* Li5NbO5 in C2/c, neutral Li vacancy (site 1 of 3), 44-atom cell, from the pure elements: r²SCAN defect formation enthalpy ΔHf 4.8 eV